At the rVV10 level, hexagonal Al3CuMg3Si2 [P-62m, no. 189] shows a density of states within about 0.2 eV of the Fermi level of 0.303 states/eV per atom. According to r²SCAN, trigonal AgRu [P3m1, no. 156] (in the RuIr lattice) has a density of states within about 0.2 eV of the Fermi level of 0.921 states/eV per atom, a Drude plasma energy (mean over directions) of 5.769 eV, a Drude plasma energy (in the basal plane) of 6.485 eV, a Drude plasma energy (along c) of 3.970 eV, a resistivity times mean free path, ρλ (mean over directions) of 7.162 10⁻¹⁶ Ω m² and a resistivity times mean free path, ρλ (in the basal plane) of 5.655 10⁻¹⁶ Ω m². According to vdW-DF-cx, FeGa [P6/mmm] has a density of states within about 0.2 eV of the Fermi level of 0.544 states/eV per atom, a spin polarisation near the Fermi level of -17.51 % and a largest spin moment on one atom of 1.810 μB. At the LDA level, cubic Ir4ScY [F-43m, no. 216] shows a density of states within about 0.2 eV of the Fermi level of 0.702 states/eV per atom. According to SCAN, B2 InRh (under biaxial strain of +0.8% in the (110) plane) has a density of states within about 0.2 eV of the Fermi level of 0.568 states/eV per atom, a mean Fermi velocity of 4.142 10⁵ m/s, an energy relative to the unstrained cell of 0.871 meV/atom and a mean in-plane stress, positive in tension of 1.794 GPa. According to PBEsol, trigonal Ag2GaO4Tl [P-3m1, no. 164] has a density of states within about 0.2 eV of the Fermi level of 0.219 states/eV per atom, a shear modulus (Hill average) of 26.17 GPa, a Young's modulus (Hill average) of 73.34 GPa, an elastic constant C11 of 151.8 GPa, an elastic constant C12 of 82.67 GPa and an elastic constant C13 of 91.86 GPa. According to PBEsol, tetragonal Au2Nb3 [I4/mmm, no. 139] (under biaxial strain of -2.4% in the (001) plane) has a density of states within about 0.2 eV of the Fermi level of 0.705 states/eV per atom, an energy relative to the unstrained cell of 18.06 meV/atom and a mean in-plane stress, positive in tension of -6.905 GPa. At the HSEsol+SOC level, Ti2Ag2NiCuZn2 [P-4m2] shows a density of states within about 0.2 eV of the Fermi level of 0.492 states/eV per atom. At the TM level, tetragonal CuNb2Sb3 [P-4m2, no. 115] (uniaxial strain ∥ [001]: -0.75%) shows a density of states within about 0.2 eV of the Fermi level of 0.570 states/eV per atom, an energy relative to the unstrained cell of 0.518 meV/atom and a uniaxial stress, positive in tension of -1.629 GPa. At the HSE06 level, hexagonal BCr2Zn [P63/mmc, no. 194] shows a density of states within about 0.2 eV of the Fermi level of 0.565 states/eV per atom, a shear modulus (Hill average) of 108.3 GPa, a Young's modulus (Hill average) of 269.4 GPa, an elastic constant C11 of 326.2 GPa, an elastic constant C12 of 99.91 GPa and an elastic constant C13 of 119.2 GPa. At the optB88-vdW level, SrAg2PbGe [Imm2] shows a density of states within about 0.2 eV of the Fermi level of 0.313 states/eV per atom. According to r²SCAN, orthorhombic MnO6Pd2Pt [Cmmm, no. 65] has a density of states within about 0.2 eV of the Fermi level of 0.369 states/eV per atom, a spin polarisation near the Fermi level of -5.77 % and a largest spin moment on one atom of 4.145 μB.